DFT results

Crystal & Space group & Method & Bulk modulus [GPa] & observed \\
\hline
Ta2O5 (ditantalum pentoxide) & Pmmn, No. 59 & r2SCAN & 215 & - \\
HfPd4In3 & I4/mmm, No. 139 & r2SCAN & 141 & - \\
Pt5GaP & P4/mmm, No. 123 & r2SCAN & 237 & - \\
Ti6Pd7Al16 & Fm-3m, No. 225 & r2SCAN+rVV10 & 140 & - \\
RbAlTi3O8 & Cm, No. 8 & r2SCAN & 154 & - \\
ZrRhP & Pnma, No. 62 & r2SCAN & 210 & - \\
CoIn2 & Fddd, No. 70 & PBEsol & 104 & - \\
ScV2O6 & Cm, No. 8 & r2SCAN+U & 139 & - \\
indium(II) telluride-II & - & r2SCAN+rVV10 & 49 & bulk modulus = 69.7 GPa (6-coordinate) \\
OsPdAl2 & P4/mmm, No. 123 & r2SCAN & 205 & - \\
HgZn4Se4S & Imm2 & r2SCAN & 64 & - \\
TaNb6Sb & Pm-3 & PBEsol & 187 & - \\
Pr3InO & Pm-3m, No. 221 & r2SCAN & 77 & - \\
LiNi2Se2 & P-3m1, No. 164 & r2SCAN & 62 & - \\
MgAgAs-type LuPtSb & - & r2SCAN & 115 & - \\
La3SbSe2 & Immm, No. 71 & r2SCAN+rVV10 & 68 & - \\
Pb2SeI2 & R-3m, No. 166 & r2SCAN+rVV10 & 22 & - \\
Ti2Cd & I4/mmm & r2SCAN & 99 & - \\
Ti3Ge2 & P4/mbm, No. 127 & r2SCAN & 139 & - \\
Li4F3 & P4/mmm, No. 123 & r2SCAN & 34 & - \\
Pd5Cu2Sb & I4/mmm & r2SCAN & 168 & - \\
HfRhCu2 & I4/mmm, No. 139 & r2SCAN+rVV10 & 187 & - \\
Y2Ir2O7 (yttrium iridate) & Fd-3m, No. 227 & PBEsol & 217 & - \\
SrMg6Al2 & P4/mmm & r2SCAN+rVV10 & 41 & - \\